Calculated properties

orthorhombic TaWCN (Pmm2) was studied in r²SCAN, where its E_form equals -0.74 eV atom⁻¹.

tetragonal Nb4C2N (I4/mmm) was studied in r²SCAN, where its E_form equals -0.76 eV atom⁻¹.

kalsilite (KAlSiO4) (P63) was studied in HSE, where its E_form equals -2.90 eV atom⁻¹. Experiment gives KAlSiO4 (P63) a formation enthalpy of -2114.5 kJ/mol (kalsilite, 298 K).

Within GGA-PBE, trigonal Rb2IrF6 (P-3m1) is found to have an E_form of -2.19 eV atom⁻¹.

CsLiWO4 (Cm) was studied in r²SCAN, where its E_form equals -2.42 eV atom⁻¹.

Within r²SCANh, KAgC2O5 (P21) is found to have an E_form of -1.36 eV atom⁻¹.

Hg9Te8 (P3m1) was studied in r²SCAN, where its E_form equals -0.14 eV atom⁻¹.

Within r²SCAN, orthorhombic LiGaF4 (Cmmm) is found to have an E_form of -3.00 eV atom⁻¹.